Calculated properties

S diffusion along the coincidence interface of Cu(111) with two sheets of 2H-MoS2, 19:12 surface unit cells, twist angle 6.6°, in-plane strain in MoS2 of -0.2% and -0.2% | r²SCAN+rVV10 (remark: the same calculation in r2SCAN missed its lab check; an idealized interface) | Q ∥ [-101] (incl. any defect formation) 0.95 eV | Q ∥ [1-21] (incl. any defect formation) 0.95 eV | activation energy difference relative to bulk diffusion, along the easiest direction -0.65 eV | activation energy of the triple product sδD_gb minus that of bulk diffusion (easiest direction) -1.67 eV
Cl grain-boundary diffusion in the Σ = 11 (113)[1-10] symmetric tilt GB of FCC Cu | DFT-PBEsol (remark: the same calculation in r2SCAN missed its lab check) | Q ∥ [1-10] (incl. any defect formation) 1.26 eV | Q ∥ [33-2] (incl. any defect formation) 1.57 eV | activation energy difference relative to bulk diffusion, along the easiest direction -0.33 eV | activation energy of the triple product sδD_gb minus that of bulk diffusion (easiest direction) -0.79 eV